First-principles data

With r2SCAN+rVV10//rev-vdW-DF2, we obtain for SiH₃ adsorbed on the Mo(110) surface precovered with 5.3 × 10^14 Cl atoms/cm² (simulation cell of 1.12 nm² in the surface plane) (remark: the same calculation in rev-vdW-DF2 missed its lab check on clean surfaces; the layer rearranges into a higher form than its reference, and a lower one may exist) an E_f (vs. SiH₄(g), H₂(g)) of -1.85 eV and an adsorption energy penalty vs. the clean surface (positive = weaker binding) of 0.51 eV.
With HISS, we obtain for the nitrogen-on-oxygen substitutional defect in InGaZnO₄ (amorphous) (EF at CBM, vs. ½N₂ and ½O₂, original O-site coordination: 1 Zn (1.96 Å) + 2 In (2.03, 2.08 Å)) (remark: a learned potential made the glass; not checked against measurements, and a related check on crystals missed; one site in one model) an E_f (q = +1) of 6.50 eV and an E_f (q = -1) of 4.04 eV.
Calculations on N_O in amorphous In-Ga-Zn-O (In:Ga:Zn = 1:1:4) (in place of an O atom that was bonded to Zn at 1.90 and 1.91 Å and In at 2.07 Å, Fermi level at the bottom of the conduction band, with 1/2 N₂ and 1/2 O₂ as references) with r²SCAN (remark: a learned potential made the glass; not checked against measurements, and a related check on crystals missed; one site in one model; may include the glass's own relaxation; includes a lasting rearrangement of the glass) yield an E_f (q = +1) of 5.51 eV.
Calculations on CH₂CHCHCH₂O* on Rh(211) with optB88-vdW//rev-vdW-DF2 (remark: the same calculation in rev-vdW-DF2 missed its lab check) yield an E_f [CH₄(g)/H₂O(g)/H₂(g) reference] of 2.71 eV.